First-principles data

compound & symmetry & system & method & remark & result \\
\hline
CaAg(001) & Cmcm & outermost layer CaAg, subsurface CaAg & DFT-r2SCAN & - & work function 3.03 eV \\
orthorhombic gadolinium nickelate(121) & - & outermost layer O, subsurface 4 O and Gd & DFT-r2SCAN & - & surface energy 1.70 J/m² \\
SrGa12O19 & P63/mmc & Ga vacancy, site 2a at 0 0 0, in the growth that favours it most & r2SCAN with HSE06 band edges & further charges may be stable; By its imaginary polar vibration the perfect crystal would distort at 0 K, and these numbers are for the undistorted form & formation energy with Fermi level in mid gap 3.02 eV \\
Ba$_2$FeWO$_6$ & R$\bar{3}$m & neutral Fe vacancy, iron-rich environment & r2SCAN+U & - & formation energy 0.56 eV \\